Simulation summary

The (101) facet of NiSi [Pnma, No. 62] (outer planes as cut: Ni/Ni/Si/Si at depths of 0.0/0.1/0.2/0.8 Å, axes: 5.2 × 3.4 × 5.6 Å) was studied in RPBE//rev-vdW-DF2 (remark: not checked against measurements), where its surface energy equals 1.63 J/m².